Calculated properties

formula  space group  system  functional  remark  conduction-band effective mass [m_0]
laffittite (AgHgAsS3)  -  -  PW91  -  0.56
hafnium zirconium oxide Hf3ZrO8  #25  biaxial ε_∥ = +0.75%, (100) plane  DFT (PBEsol)  doubtful: the result may have an error that comes from the set-up or the analysis  0.96
magnesium lanthanum yttrium oxide MgLaYO4  #107  P = 4 GPa  r2SCAN meta-GGA  -  0.54
Ga2Al2SbPAs2  #39  -  DFT (PBEsol)  -  0.14